Computed values

At the PBEsol level, Co2OS (P-6m2) (remark: doubtful) shows a density of electronic states g(E) within roughly 0.2 eV on either side of the Fermi level of 0.616 states/eV per atom.
According to rev-vdW-DF2, 1T-platinum diselenide has a density of electronic states g(E) within roughly 0.2 eV on either side of the Fermi level of 0.211 states/eV per atom.
At the LDA level, monoclinic Fe7Ni (C2/m) (ε_biax = +2% in the (001) plane, all other strains zero) shows a density of electronic states g(E) within roughly 0.2 eV on either side of the Fermi level of 1.184 states/eV per atom, a spin polarization near the Fermi level of 8.72 %, a highest spin magnetic moment among all atomic sites of 2.087 μB, a strain-induced change in total energy of 13.25 meV per atom and a mean in-plane stress σ∥ (positive = tensile) of 9.941 GPa.
At the rSCAN level, orthorhombic ZrW3Si4 (Pmm2) (+1.5% shear, axes [001] and [010]) shows a density of electronic states g(E) within roughly 0.2 eV on either side of the Fermi level of 0.383 states/eV per atom.
At the BLYP level, Sr2ZrNbO6 (P4/mmm) shows a density of electronic states g(E) within roughly 0.2 eV on either side of the Fermi level of 0.274 states/eV per atom.
According to LDA, orthorhombic Au2PbSb2 (Cmcm) has a density of electronic states g(E) within roughly 0.2 eV on either side of the Fermi level of 0.526 states/eV per atom.
At the LDA level, monoclinic PtPd2NiSi4 (Pm) (under biaxial strain of -1.5% in the (001) plane) shows a density of electronic states g(E) within roughly 0.2 eV on either side of the Fermi level of 0.310 states/eV per atom, a strain-induced change in total energy of 5.191 meV per atom and a mean in-plane stress σ∥ (positive = tensile) of -4.144 GPa.
At the r2SCAN level, cubic Cd2PdIn (F-43m) (cell parameters taken from Mg2PdIn) shows a density of electronic states g(E) within roughly 0.2 eV on either side of the Fermi level of 0.210 states/eV per atom and an average Fermi velocity of 13.95 10⁵ m/s.